DFT results

Within r2SCAN, the (11-20) surface plane of ZrCo6Ge6 (P6/mmm) (non-spin-polarized) is found to have a surface formation energy of 1.8 J m-2. antifluorite Li2O was studied in r2SCAN, where its net magnetization equals 0.0 Bohr magnetons per atom. Within HSE06, RhAs2 (P21/c) is found to have a computed direct gap E_g^dir of 0.75 eV and a computed E_g^SOC of 0.69 eV. As measured, RhAs2 (P21/c) has an optical gap of 1.15 eV (powder, 298 K, diffuse reflectance) and an optical gap of 1.15 eV (300 K, direct). Within r²SCAN+rVV10, the (20-1) surface of Rb3Hg4Bi2 (C2/m) is found to have a surface formation energy of 0.5 J m-2. Within r2SCAN, the (001) surface plane of La3Mn4Sn4 (Immm) is found to have a surface formation energy of 1.1 J m-2. Within r2SCAN, D022 VAl3 is found to have a bulk modulus K of 132 GPa. Within the RPA on formation and cohesion (on r²SCAN's orbitals), BaSrMgTeO6 (F-43m) is found to have a RPA formation energy of -2.59 eV atom⁻¹ and an atomisation energy per atom within the random phase approximation (RPA) of 4.75 eV atom⁻¹. Within r2SCAN, Fe3NiSi (P213) is found to have a computed band gap E_g of 0.0 eV.